Computed values

Crystal  System  Functional  Remark  Result
the reaction Ru(C2H5)Cp(CO)* → Ru(C2H5)(CO)* + (Cp)* on Ru(10-15)  -  optB88-vdW//rev-vdW-DF2  this method puts whole depositions too far uphill  surface reaction energy ΔE, each adsorbate in its own cell -0.34 eV
amorphous Ta2O5  reaction Ta-O + H2 → Ta-H + H-O of one molecule with one Ta-O bond, at one 1.92 Å bond picked for a low transition state, with the attacked Ta bonded to 5 O, and the leaving O to 2 Ta at an angle of 132° to the bond  PBE0-D3(BJ) on r2SCAN+rVV10 geometries  the same calculation in r2SCAN+rVV10 missed its lab check on reaction energies; a learned potential made the glass; the search is unsure in glasses with a metal; reducing the cations instead may be far more favourable; the attacked bond doesn't fully break  overall reaction energy from the free gas molecule and guest-free glass to the product (negative if downhill) 0.29 eV